DFT results

the study of doping limits (r²SCAN+rVV10, against HSE06's band edges) predicts that rhombohedral Bi₂GeSe₄ (space group #166) has an EC − EF at the n-type doping limit of 0.37 eV and a Fermi-level limit for hole doping, measured upward from the top of the valence band of 0.52 eV.
DFT (r2SCAN) predicts that a tetragonal Ti₄NbN₄(001) slab (space group #87) (remark: on (001), next to Ti) has a dissociation barrier of adsorbed NH₃ (r2SCAN) of 1.04 eV, a DFT-r2SCAN reaction barrier for NH₃ dissociation starting from the free molecule and clean surface of 0.18 eV and a TS energy for NH₃ bond scission calculated with the r2SCAN meta-GGA of 0.184 eV.
RPBE against the same mixture relaxed again gives orthorhombic Zr₂Ni₂Si₃ (space group #63) (compare: mixture) an energy above the competing-phase mixture (RPBE) of 40 meV atom⁻¹.
r²SCAN+rVV10 gives PbPd3P16F48 (space group I-4m2) an E_f of -2.38 eV/atom.
DFT (r2SCAN) gives ZnGa2S4 (space group P-42m) a ρ of 3.81 g/cm^3, an energy relative to competing phases of 9 meV atom⁻¹ and a cohesive energy per atom of 3.59 eV/atom. Measurements on ZnGa2S4 (defect chalcopyrite (uncertain)) find a density of 3.8 g/cm³.
DFT (r2SCAN) predicts that rhombohedral Mg₁₅SnB₁₄₄N₁₆ (space group #160) has a net spin moment of 0.00 Bohr magnetons per atom.
DFT (r2SCAN) predicts that an orthorhombic LiCuCO₃(010) slab (space group #73) has an E_surf of 0.23 J m⁻².
r²SCAN+U predicts that CaMoO3 (space group Pnma) (remark: without LO-TO splitting) has a maximum zone-center phonon frequency (no LO-TO splitting) of 744 1/cm.